When Im-3m Fe(110) on Fm-3m Mg2Sn(111) is calculated with r²SCAN+rVV10 with HSE06 band edges (remark: this method failed a lab check: a barrier's change between two metals on one substrate), the electron barrier is -0.113 eV and the hole barrier is 0.154 eV. We ran r²SCAN+rVV10 with HSE06 band edges on Ta$_{2}$B(101) on ScAlO$_{3}$(110) (remark: this method failed a lab check: a barrier's change between two metals on one substrate) and found that its electron barrier is 2.01 eV and its hole barrier is 4.53 eV. When RhSi(110) on LaInO$_{3}$(100) is calculated with r²SCAN+rVV10 with HSE06 band edges (remark: this method failed a lab check: a barrier's change between two metals on one substrate), the electron barrier is 1.11 eV and the hole barrier is 3.24 eV. We ran r²SCAN+rVV10 with HSE06 band edges on Y$_{2}$BiO$_{2}$(101) on SrSi$_{6}$N$_{8}$(010) (remark: this method failed a lab check: a barrier's change between two metals on one substrate) and found that its electron barrier is 2.48 eV and its hole barrier is 1.96 eV.